First-principles data

At the r²SCAN level, the Sn 3d photoelectron line of rhombohedral Sn4MgTe5 in R-3m, no. 166 (reference: white tin, in space group 141) shows a binding energy with respect to E_F of 486.12 eV, a XPS chemical shift of 1.22 eV, an initial-state shift of 0.79 eV and a relaxation contribution to the binding energy shift of 0.43 eV.